{"compound": "Mg2Ni4C", "space_group": "I41/amd", "method": "MACE-MPA-0 (machine-learned potential)", "atomic volume [Å3/atom]": 11.9}